Computed values

GGA-PBE predicts that TaIr3 (P63/mmc) has a net magnetic moment μ of 0.0 μ_B/atom.
GGA-PBE predicts that MoVNbTi (F-43m, #216) has a net magnetic moment μ of 0.0 μ_B/atom.
GGA-PBE predicts that CoTbGe2 (Cmcm, #63) (remark: 4f moments left out) has a net magnetic moment μ of 0.0 μ_B/atom.
HSE predicts that cubic thallium hexafluorosilicate has a net magnetic moment μ of 0.0 μ_B/atom.
r²SCAN predicts that BeTe (Pnma) has a net magnetic moment μ of 0.0 μ_B/atom.
r2SCAN+U predicts that CrMoF6 (Fm-3m) has a net magnetic moment μ of 0.0 μ_B/atom.
r²SCAN gives PbMg (P-6m2, #187) a net magnetic moment μ of 0.0 μ_B/atom.
r²SCAN gives Bi2Rh5Mg2Y (R-3m, #166) a net magnetic moment μ of 0.0 μ_B/atom.
r²SCAN gives ThZn2Se4 (Cccm, #66) a net magnetic moment μ of 0.0 μ_B/atom.
GGA-PBE gives K10O9 (C2/m, #12) a net magnetic moment μ of 0.0 μ_B/atom.
r2SCAN+rVV10 gives LaPI (C2/m) a net magnetic moment μ of 0.0 μ_B/atom.
r2SCAN+rVV10 gives AuCaSb (P6_3mc, #186) a net magnetic moment μ of 0.0 μ_B/atom.
GGA-PBE gives ZnAu (P6_3/mmc, #194) a net magnetic moment μ of 0.0 μ_B/atom.
HSE predicts that chalcopyrite manganese germanium diphosphide has a net magnetic moment μ of 0.0 μ_B/atom.
r2SCAN+rVV10 gives TiGeSe3 (P-1, #2) a net magnetic moment μ of 0.0 μ_B/atom.
r²SCAN gives CsTaO3 (Pm-3m) a net magnetic moment μ of 0.0 μ_B/atom.
optB86b-vdW gives LiNH3I (Cmc2_1, #36) a net magnetic moment μ of 0.0 μ_B/atom.
r²SCAN predicts that BaCO2F2 (C2/m, #12) has a net magnetic moment μ of 0.0 μ_B/atom.
r²SCAN predicts that AuNa5Sb2 (P6_3/mmc, #194) has a net magnetic moment μ of 0.0 μ_B/atom.
r²SCAN gives AgF2 (C2/c) a net magnetic moment μ of 0.0 μ_B/atom.
r²SCAN predicts that MnLu2Si4 (Amm2, #38) has a net magnetic moment μ of 0.0 μ_B/atom.
r²SCAN gives MgIr2O6 (P42/mnm) a net magnetic moment μ of 0.0 μ_B/atom.
r2SCAN+rVV10 gives Bi2Au3NaRb2 (R3m, #160) a net magnetic moment μ of 0.0 μ_B/atom.
HSE06+D3 gives Pb3CaCl8 (R-3m, #166) a net magnetic moment μ of 0.0 μ_B/atom.